{"formula": "nickel substituting for aluminum at the Σ7 (321)[1̄11] symmetric tilt grain boundary in CsCl-type RuAl", "case": "most energetically favourable site, 1 impurity atom per 1.00 nm²", "xc": "DFT-r2SCAN", "d_min(Ni-Ru) at the Ni solute [Å]": 2.49, "d_min(Ni-Al) at the Ni solute [Å]": 2.59, "Bader charge of solute Ni [e]": -0.12, "Hirshfeld magnetic moment of the Ni solute [Bohr magnetons]": 0.00, "Voronoi volume of the Ni solute [Å3]": 13.2}